Computed values

According to r²SCAN, a neutral nickel-site vacancy (V_Ni) in CuNiTh [Pmma] (Ni-rich growth conditions) has a defect formation enthalpy ΔHf of 1.15 eV.

At the r²SCAN level, GaZn2Pt [Fm-3m] shows a net spin moment of 0.00 μB/atom.

According to r2SCAN+rVV10, Be3Hg12Se15S [P1] (treated as non-magnetic) has a cell volume per atom of 25.8 Å³ per atom.

According to r²SCAN, CaAu3Sn2 [C2/m] has a density of 10.87 g/cm^3, an energy relative to the most stable decomposition products of 24 meV/atom, a cohesive energy per atom of 3.59 eV/atom and a DOS(EF) of 0.31 per eV per atom.

At the HSE06+D3 level, AgCd2GaSe4 [Cm] shows a cell volume per atom of 25.8 Å³ per atom.

According to r²SCAN, In31GeN32 [Pm-3m] has a modulus of elasticity in shear of 107 GPa and a Young's modulus E of 270 GPa.

At the r²SCAN level, the (11-21) surface of KAg2In3 [P6/mmm] (remark: perhaps lowered by a distortion) shows a specific surface energy of 0.51 J/m².

At the r2SCAN+rVV10 level, a neutral cadmium-site vacancy (V_Cd) in AlCdSbTe [R3m] shows a net magnetic moment of the vacancy supercell relative to the pristine supercell of 0.97 μ_B.

At the r2SCANh level, IrCeSr2O6 [P2_1/c] shows a largest site-resolved magnetic moment of 0.50 μ_B, a magnetisation μ0M of 0.08 T and a magnetic energy difference ΔE = E_other − EFM (lowest-energy other order) of 3 meV per magnetic atom.

According to r²SCAN, PtSr4 [Cmce] has a modulus of elasticity in shear of 10 GPa and a Young's modulus E of 24 GPa.

According to r²SCAN, Lu3C2Sb [P6_3/mmc] has a modulus of elasticity in shear of 47 GPa and a Young's modulus E of 122 GPa.

According to r²SCAN, the (311) surface of TiCuAl [Amm2] has a specific surface energy of 1.92 J/m².

At the r²SCAN level, lithium scandate [R-3m] shows a formation enthalpy of -3.20 eV/atom.

At the HSE06+D3 level, HfMoSb4 [Cm] shows a density of 9.83 g/cm^3 and an energy relative to the most stable decomposition products of 7 meV/atom.

According to r²SCAN, a ReNb2Hf(110) slab [Immm] has a specific surface energy of 2.74 J/m².

At the the study of adsorption in HSE06+D4 (starting from r2SCAN's structures) level, an alpha-magnesium pyrovanadate(010) slab shows a ΔE_ads(H2O) at the HSE06-D4 level of -1.00 eV, a ΔE_ads(NH3) at the HSE06-D4 level of -1.11 eV and a ΔEad(H2O) − ΔEad(NH3) from D4-corrected HSE06 of 0.11 eV.

At the the study of a defect (r2SCAN, against HSE06's band edges) level, an oxygen-site vacancy (V_O) in ordered inverse spinel zinc orthotitanate shows an O vacancy formation energy under O-poor conditions with the Fermi level at mid-gap of -0.03 eV.

According to r²SCAN, Li6Si [R-3m] has a formation enthalpy of -0.15 eV/atom.

According to optB86b-vdW, boron monosulfide [P6_3/mmc] has a formation enthalpy of -0.46 eV/atom.

At the r2SCAN+rVV10 level, interstitial Cu in Hf2Te3 [R-3] shows an E_bind (single Cu interstitial) of -1.16 eV, a volume change on inserting one Cu atom of 8.2 Å³ and a change in total magnetization of the cell upon insertion of one Cu atom of 0.00 μ_B.

According to the study of adsorption in HSE06+D4 (starting from r2SCAN's structures), a RhErP(101) slab [Pnma] has an E_ads(H) from HSE06+D4 of -0.78 eV, a ΔE_ads(CO) at the HSE06-D4 level of -1.818 eV and a ΔΔE_ads(H − CO) with the D4-corrected HSE06 hybrid functional of 1.03 eV.

According to r²SCAN, PtKAs [P6_3/mmc] has a cell volume per atom of 26.0 Å³ per atom.

According to a calculation of effective masses (r2SCAN on HSE06+D3's structure, without spin-orbit coupling), wurtz-stannite CdCu2SiS4 has an electron effective mass for density of states calculations of 0.25 m0, a m*_DOS,h of 1.32 m0, an average effective mass of holes of 1.14 m0, a closest approach in energy of the next band to the lowest conduction band in the vicinity of the CBM of 0.58 eV, an electron effective mass in the lightest direction of 0.21 m0 and a m*e along the heaviest axis of 0.33 m0.

At the r2SCAN+rVV10, for its lowest face level, Cs2SiAs2 [Ibam] shows a surface energy γ of 0.20 J/m² and an E_vac − E_VBM for this surface of 2.13 eV.

At the r²SCAN level, Y3HfIr4 [P4/mmm] shows a compression modulus of 154 GPa.

At the HSE level, β-AlCaNaF6 shows an ω of the strongest Raman line (ω > 50 cm⁻¹, HSE06) of 548 cm-1, an absolute Raman efficiency of the dominant line above 50 cm⁻¹ at the HSE06 level of 4.3 10⁻⁹ per cm and steradian, a total Raman scattering efficiency above 50 cm⁻¹ (HSE06, LO modes excluded) of 11.2 10⁻⁹ per cm and steradian, a HSE06 area fraction of the strongest peak in the Raman spectrum of 39 % and a highest zone-centre vibrational wavenumber from HSE06, excluding the LO shift of 630 cm-1.

According to r²SCAN, a spinel ZnY2S4(310) slab has a specific surface energy of 0.70 J/m².

According to r²SCAN, an Ir6Th2B(111) slab [Fm-3m] has a work function of 4.35 eV.

At the r2SCAN+U, scaled to measurement level, MgAg2SiS4 [I-42m] shows a Mn²⁺ emission energy (r2SCAN+U) of 2.08 eV.

According to r²SCAN, an orthorhombic copper zinc silicon sulfide(110) slab has a specific surface energy of 0.34 J/m².

According to r²SCAN, TiZr2N2 [Immm] has a compression modulus of 195 GPa.

According to r²SCAN, Cr2VB4 [Immm] has a net spin moment of 0.00 μB/atom.